Calculated properties

Within WC, K3NiO2 in P42/mnm is found to have an electronic density of states near the Fermi level (within about 0.4 eV) of 0.469 states/eV per atom, a spin polarization around the Fermi energy of -98.68 % and a largest atomic spin magnetic moment of 0.777 μ_B.
Within LDA, MoVP2 in P63/mmc is found to have an electronic density of states near the Fermi level (within about 0.4 eV) of 0.525 states/eV per atom.
Within r2SCAN, Ni8CuAu3 in P-6m2 (at 3 GPa) is found to have an electronic density of states near the Fermi level (within about 0.4 eV) of 1.161 states/eV per atom, a spin polarization around the Fermi energy of -68.55 % and a largest atomic spin magnetic moment of 0.692 μ_B.
In8Ge3 in C2/m ((001) plane strained biaxially by +2.4%) was studied in BEEF-vdW (remark: doubtful), where its electronic density of states near the Fermi level (within about 0.4 eV) equals 0.457 states/eV per atom.
Within r2SCAN+rVV10, VMoCu14 in Imm2 is found to have an electronic density of states near the Fermi level (within about 0.4 eV) of 0.534 states/eV per atom, a spin polarization around the Fermi energy of 9.74 % and a largest atomic spin magnetic moment of 2.009 μ_B.
nickelphosphide (Ni3P) (+2.4% [001] uniaxial strain) was studied in PBEsol, where its electronic density of states near the Fermi level (within about 0.4 eV) equals 0.644 states/eV per atom, its energy difference ΔE with respect to the unstrained lattice equals 2.770 meV per atom and its applied uniaxial stress (σ > 0 for tension) equals 3.591 GPa.
CaFeIrGe2 in C2 was studied in r2SCAN, where its electronic density of states near the Fermi level (within about 0.4 eV) equals 0.450 states/eV per atom, its spin polarization around the Fermi energy equals -9.06 %, its largest atomic spin magnetic moment equals 2.807 μ_B and its total energy with respect to the I-4m2-ordered phase equals -12.63 meV per atom.
Within optPBE-vdW, OsY6O12 in R-3 is found to have an electronic density of states near the Fermi level (within about 0.4 eV) of 0.217 states/eV per atom, a spin polarization around the Fermi energy of 92.12 % and a largest atomic spin magnetic moment of 1.366 μ_B.
Fe2SrBa3Se9 in P3m1 (external pressure of 3 GPa) was studied in LDA (remark: not the ground state), where its electronic density of states near the Fermi level (within about 0.4 eV) equals 0.757 states/eV per atom, its spin polarization around the Fermi energy equals 0.10 % and its largest atomic spin magnetic moment equals 2.749 μ_B.
Within HSE06+D3(BJ), ordered ZrS1.25Se0.5Te0.25 in P3m1 (external pressure of 2 GPa) (remark: doubtful: the average over energy may be far from the value at the Fermi level itself, and can even change the other way) is found to have an electronic density of states near the Fermi level (within about 0.4 eV) of 0.247 states/eV per atom.
Within WC, Au2MgSiS2TeSe in Cc is found to have an electronic density of states near the Fermi level (within about 0.4 eV) of 0.287 states/eV per atom.
Li2Pt2La4In7Mg in P1 ((001) plane strained biaxially by -0.5%) was studied in HSE06, where its electronic density of states near the Fermi level (within about 0.4 eV) equals 0.511 states/eV per atom.
Within PBEsol, ordered Hf0.5Ti0.5PdNiAl in Pmn21 ((001) plane strained biaxially by -1%) is found to have an electronic density of states near the Fermi level (within about 0.4 eV) of 0.673 states/eV per atom, an energy difference ΔE with respect to the unstrained lattice of 1.178 meV per atom and an avg. in-plane stress (+ = tension) of -1.036 GPa.
Within r2SCAN, Pt4Au2InGa in P4/mmm is found to have an electronic density of states near the Fermi level (within about 0.4 eV) of 0.292 states/eV per atom.
Within r2SCAN, ordered Cu2SiSe0.5S0.5Te2 in Cm is found to have an electronic density of states near the Fermi level (within about 0.4 eV) of 0.264 states/eV per atom.
ordered TaAs0.5P0.5 in Imm2 (17% unlike-species pairs, Imm2 ordering) was studied in PBEsol, where its electronic density of states near the Fermi level (within about 0.4 eV) equals 0.198 states/eV per atom.